First-principles data

r²SCAN gives zinc-blende CdSe in F$\bar{4}$3m (ε$_{biax}$ = +2% in the (110) plane) a lowest optical-branch frequency at the BZ center (negative for an imaginary mode) of 155.8 cm-1, a directionally averaged lattice thermal conductivity κ$_{L}$ at room temperature of 8.755 W/m·K and a mean κ$_{lat}$ of the monoisotopic crystal at room temperature of 9.004 W/m·K. Experiment gives unstrained CdSe (wurtzite, P63mc) a thermal conductivity of 6.2 W/(m K) (single crystal).